Simulation summary

[r2SCAN meta-GGA] Ti2PdCu2 [P4/nmm, #129]: volume-normalized absorption cross section of a small nanosphere in water (400–700 nm) = 13 μm²/μm³, volume-normalized absorption cross section of a small nanosphere in water (700–1350 nm) = 4.9 μm²/μm³
[r2SCAN meta-GGA] AgAu8Ga2 [C2/m, #12]: volume-normalized absorption cross section of a small nanosphere in water (400–700 nm) = 22 μm²/μm³, volume-normalized absorption cross section of a small nanosphere in water (700–1350 nm) = 2.3 μm²/μm³
[r2SCAN meta-GGA] Sr2NiPd4Ga3 [P-4m2, #115]: volume-normalized absorption cross section of a small nanosphere in water (400–700 nm) = 26 μm²/μm³, volume-normalized absorption cross section of a small nanosphere in water (700–1350 nm) = 5.2 μm²/μm³
[r2SCAN meta-GGA] CaYZnAl [P4mm, #99]: volume-normalized absorption cross section of a small nanosphere in water (400–700 nm) = 15 μm²/μm³, volume-normalized absorption cross section of a small nanosphere in water (700–1350 nm) = 7.2 μm²/μm³
[r2SCAN meta-GGA] MgPtSi [Pnma]: volume-normalized absorption cross section of a small nanosphere in water (400–700 nm) = 22 μm²/μm³, volume-normalized absorption cross section of a small nanosphere in water (700–1350 nm) = 4.3 μm²/μm³
[r2SCAN meta-GGA] ScAu4In [C2/m]: volume-normalized absorption cross section of a small nanosphere in water (400–700 nm) = 15 μm²/μm³, volume-normalized absorption cross section of a small nanosphere in water (700–1350 nm) = 4.8 μm²/μm³
[r2SCAN meta-GGA] Ti5Ta5Ge6 [Amm2]: volume-normalized absorption cross section of a small nanosphere in water (400–700 nm) = 12 μm²/μm³, volume-normalized absorption cross section of a small nanosphere in water (700–1350 nm) = 5.0 μm²/μm³
[r2SCAN+rVV10] SrSn2Sb [P4/mmm]: volume-normalized absorption cross section of a small nanosphere in water (400–700 nm) = 12 μm²/μm³, volume-normalized absorption cross section of a small nanosphere in water (700–1350 nm) = 2.2 μm²/μm³